Task: estimate the r2SCAN+rVV10 result for a free-standing (011) slab of monoclinic (P21/c) ZrO<sub>2</sub> with 8 cation layers (under -3% biaxial strain, clean surfaces) (remark: not checked against measurements).
Answer: xx component of the bulk stress tensor at equal strain (x along the 4.98 Å in-plane cell vector, positive for tension) -9.11 GPa, tension-positive in-plane stress of the strain-matched bulk at right angles to the 4.98 Å cell edge -10.95 GPa, σ<sub>12</sub> magnitude for bulk material strained to match the film (axis 1 along the 4.98 Å cell edge, axis 2 in-plane) 1.65 GPa, tensile (+) or compressive (−) surface stress along the cell's 4.98 Å axis 0.99 N/m, surface stress in the in-plane direction orthogonal to the 4.98 Å edge of the surface cell (positive values tensile) 6.05 N/m and absolute value of the shear surface stress τ<sub>xy</sub> with x parallel to the 4.98 Å lattice vector 0.99 N/m